Calculated properties

polar orthorhombic HfO2 (Pca2_1), N atom occupying an O lattice site, on the O site with 4 Hf neighbours at a mean 2.18 Å, net spin 0 μB at charge +7 and 1 μB at charge +6 by DD-r2SCAN (remark: it has rearranged away from the named sites; a lower electronic state was found; one charge is never the lowest (negative U); an unsure charge correction; one vibration describes it poorly; a lower structure may be missing; such values missed their lab check) -> Huang–Rhys factor S for relaxation in charge state +7 from the geometry of charge state +6 50, ħω_eff, charge state q = +7, along the +7/+6 configuration coordinate 52 meV, Huang–Rhys factor S for relaxation in charge state +6 from the geometry of charge state +7 160, ħω_eff, charge state q = +6, along the +7/+6 configuration coordinate 24 meV
α-Al2O3, As atom occupying an O lattice site, net spin 0 μB at charge +1 and 1 μB at charge 0 by r²SCAN (remark: a lower electronic state was found; one vibration describes it poorly; such values missed their lab check) -> Huang–Rhys factor S for relaxation in charge state +1 from the geometry of charge state 0 41, ħω_eff, charge state q = +1, along the +1/0 configuration coordinate 29 meV, Huang–Rhys factor S for relaxation in charge state 0 from the geometry of charge state +1 81, ħω_eff, charge state q = 0, along the +1/0 configuration coordinate 27 meV, luminescence band width at 0 K for capture of an electron by the defect with charge +1 0.66 eV, PL FWHM (0 K, hole capture, initial charge 0) 0.50 eV
bixbyite Y2O3, O self-interstitial, net spin 0 μB at charge 0 and 1 μB at charge -1, in a metastable form at charge 0 by HSE (remark: a lower electronic state was found; one charge is never the lowest (negative U); one vibration describes it poorly; from an extrapolated curve; such values missed their lab check) -> Huang–Rhys factor S for relaxation in charge state -1 from the geometry of charge state 0 140
zinc-blende InP (F-43m), interstitial P, net spin 0 μB at charge +1 and 1 μB at charge 0 by r²SCAN (remark: a lower electronic state was found; one vibration describes it poorly; from an extrapolated curve; such values missed their lab check) -> Huang–Rhys factor S for relaxation in charge state 0 from the geometry of charge state +1 77